According to DFT-HSE06, the neutral Ga_{Y} defect in YRuGa (space group P-6m2) (36-site supercell, all Δμ = 0 relative to the elemental phases) (remark: doubtful: it includes the strain energy of another functional's geometry) has a formation energy of 1.69 eV. At the DFT-HSE06 level, the Ge_{As} defect (9-fold site) in CaRh6As4 (space group P-6m2) (on 1 of 12 sublattice sites) shows a substitution energy of -0.28 eV. At the DFT-r2SCAN level, YNiZn3(010) surface (space group P2_1/m) (slab thickness = 8.0 Å) shows a computed band gap of 0.00 eV. At the DFT-HSE06 level, Pd8AuIn2(110) surface (space group C2/m) (slab thickness = 7.7 Å) shows a density of states within about 0.2 eV of the Fermi level of 0.298 states/eV per atom. At the DFT-r2SCAN level, Co4PdAl5(110) surface (space group P4/mmm) (slab thickness = 6.0 Å) (remark: doubtful) shows a surface energy of 2.11 J/m². According to DFT-PBEsol, the neutral V_{As} defect (site 1 of 2) in In3N2As (space group Cm) (calculated in a cell of 36 atoms) has a density of states within about 0.4 eV of the Fermi level of 0.139 states/eV per atom. According to DFT-r2SCAN, palmierite-type Ba3Nb2O8 (space group R-3m) has a formation energy of -3.22 eV per atom. According to DFT-PBEsol, Ti2Pt (space group I4/mmm) has a lowest optical phonon at the zone centre (negative if imaginary) of 147.3 cm⁻¹. At the DFT (LDA) level, the Mg_{Ag} defect (site 1 of 2) in AgCrTiS4 (space group P2/m) (on 1 of 4 sublattice sites) (remark: doubtful: it includes the strain energy of another functional's geometry) shows a substitution energy of -2.31 eV. According to DFT-r2SCAN, BaIn(010) surface (space group Cmcm) (slab thickness = 18.7 Å) has a work function of 2.07 eV. According to DFT-HSE06, AgSn2Bi(001) surface (space group Cmcm) (slab thickness = 17.1 Å) has a density of states within about 0.2 eV of the Fermi level of 0.396 states/eV per atom. At the DFT-PBEsol level, CrIr2Ru3 (space group Amm2) shows a formation energy of -0.10 eV per atom.